r2SCAN-D4/SMD//B3LYP-D4 with no outer waters run on aqueous conversion of [Ru(HO2)2(H2O)4]²⁺ (octahedral, singlet, ligand bound by 2 O, protonated at O ×2) to [Ru(HO2)2(H2O)4]²⁺ (octahedral, triplet, ligand bound by 2 O, protonated at O ×2), ligand, in any protonation state: peroxide (remark: not checked against measurements) finished: ΔG°(25 °C) = 25.9 kJ mol⁻¹
r2SCAN+rVV10 run on SiCO glass without hydrogen (carbon content 9 at.%, represented by Si₄₂C₁₀O₆₄), reaction Si-O + H2O → Si-OH + H-O of one molecule with one Si-O bond, for one representative 1.61 Å Si–O bond, attacked Si coordinated by 4 O, leaving O by 2 Si, Si–O–Si angle 129° (remark: the glass is a bond-switching model; the attacked bond doesn't fully break) finished: ZPE correction to the barrier measured from the separated reactants (free gas and empty glass) = -0.01 eV, reaction-energy zero-point correction ΔZPE (free gas and pristine glass as reference) = 0.11 eV
HSE06 (partly with r2SCAN force constants) + T-matrix and Boltzmann transport run on 4H-SiC (P63mc), Na on Si's site, 4H polytype, quasi-cubic (k) Si site, charge -3, no free-carrier scattering, 1e20 defects/cm³, averaged over directions (remark: the same calculation in r2SCAN missed its lab check on dopants that give free carriers; the defect's scattering is probably a little low; from a small supercell, whose images affect the defect strongly) finished: LTC at 300 K with the defect modelled solely by changes in interatomic force constants = 225 W/m-K
PBEsol on r2SCAN+rVV10 geometries run on Ruddlesden-Popper-type Sr₃Hf₂O₇, (001) film at +2% biaxial strain, space group Cmc21, the ideal Ruddlesden-Popper cell's axes a ≤ b (remark: not checked against measurements) finished: average BEC of Sr along a = 2.42 e, mean Sr BEC along b = 2.42 e, mean strontium Born dynamical charge along c = 2.59 e, average BEC of Hf along a = 5.59 e, mean Hf BEC along b = 5.59 e, mean hafnium Born dynamical charge along c = 5.30 e
transition-state theory on r2SCAN+rVV10 run on Cu2O(100) with 5.6 bridging OH per nm² (a model of copper's native oxide), carrying the product of O-H* + Ru(PhEt)(Et-chd) → O-Ru(PhEt)(Et-chd·H)*, reaction Ru(PhEt)(Et-chd·H)* + H2 → RuH(PhEt)(Et-chd·H)* + H* (with that H on an atom that held the fragment), 1.43 nm² supercell, gas pressure 10 Pa (remark: not checked against measurements; a lower path may exist; with estimated vibrations) finished: log10(A / s⁻¹) for the reaction from the adsorbed state at 250 °C = 11.4, log10 of the surface reaction rate constant relative to the adsorbed state, k in s⁻¹, T = 250 °C = -0.8
r2SCAN+rVV10 run on adsorbed WF₆ on hydroxylated bixbyite-type Y₂O₃(111), 3.1 bridging OH/nm², 0.52 intact molecules per nm² (remark: a bond of the surface opens) finished: surface deformation energy = 5.21 eV, adsorbate contribution to the deformation energy = 5.17 eV, interaction energy of adsorbate and substrate frozen in their adsorbed geometries = -13.94 eV, nonlocal correlation contribution to the adsorption energy (dispersion) = -0.41 eV
r2SCAN+rVV10 run on freestanding corundum-type Al₂O₃ (α phase, R3̄c) nanosheet with (011̄2) faces and a thickness of 5 cation layers, 4.8 x 4.8 x 13.0 Å reference cell for hkl, uncovered surfaces (remark: not checked against measurements) finished: mean cation–O bond length for 2-coordinate O on the higher-vacuum-level side = 1.71 Å, ⟨q_Bader⟩ of O bound to 2 cations at the higher-E_vac surface = -1.60 e, mean cation–O bond length for 3-coordinate O on the higher-vacuum-level side = 1.81 Å, ⟨q_Bader⟩ of O bound to 3 cations at the higher-E_vac surface = -1.66 e
PBEsol run on NaCl-type Al₀.₆₇Sc₀.₃₃N with Ga substituting 33.3% of the cations, fully relaxed, single Sc₁₆Al₁₆Ga₁₆N₄₈ SQS (remark: the same calculation in r2SCAN+rVV10 missed its lab check) finished: energy relative to the wurtzite phase = 187.9 meV per formula unit